First-principles data

[rev-vdW-DF2] Mo(PF2)2(PF3)3 adsorbed on Mo(110) (remark: a bond is so stretched that an adsorbate may be little more than its pieces; some starts fell apart, so it may be short-lived): net charge of the adsorbed species by Bader analysis = -1.74 e, ΔΦ_ads at an area of 1.75 nm² per adsorbate = 0.57 eV, highest harmonic wavenumber of the adsorbate = 845 cm^-1